crystal	space group	system	method	remark	unpaired electrons (charge +1)	unpaired electrons (charge 0)
trigonal Ba5Ta4O15	P-3m1	Cl(O) center, crystallographic site 6i, (x, y, z) = (0.16, 0.84, 0.39)	r²SCAN with HSE06 band edges	further charges may be stable	0.00	1